compound  symmetry  case  method  remark  mean phonon-defect scattering rate from the force-constant change alone (0.5 THz) [ns⁻¹]  mean phonon-defect scattering rate from the force-constant change alone (1 THz) [ns⁻¹]
indium gallium zinc oxide (ZnInGaO₄)  R3m, rhombohedral  substitutional P impurity at the Zn site, ordered model, charge +3, no free-carrier scattering, 1e20 defects/cm³  HSE06 (partly with r2SCAN force constants) + T-matrix and Boltzmann transport  the same calculation in r2SCAN missed its lab check on dopants that give free carriers; the defect's scattering is probably a little low; the real, disordered material conducts heat much less well  0.12  2.4